DFT results

Formula, Symmetry, Method, Result
PuAsOSe2, Pccm, r2SCAN meta-GGA, magnetic moment at the Pu site 4.21 μ_B
garnet-type Na1.5Li1.5CrF6, -, r2SCAN+U, magnetic moment at the Cr site 2.42 μ_B
Fe3Ta2Se8, Pbam, r2SCAN meta-GGA, magnetic moment at the Ta site -0.20 μ_B
K3Cu2CoF9, P4/mmm, r2SCAN+U, magnetic moment at the Cu site -0.76 μ_B; magnetic moment at the Co site 2.62 μ_B
Rb4KCe3Se8, R-3m, r2SCAN+rVV10, magnetic moment at the Ce site 0.43 μ_B
MnPd6Cu2, C2/m, r2SCAN meta-GGA, magnetic moment at the Mn site 4.09 μ_B; magnetic moment at the Cu site 0.03 μ_B
ZrTi5Pd6, Cmmm, r2SCAN meta-GGA, magnetic moment at the Zr site -0.19 μ_B
Ba2RhN2, I4/mmm, r2SCAN meta-GGA, magnetic moment at the Rh site 0.39 μ_B; magnetic moment at the N site 0.11 μ_B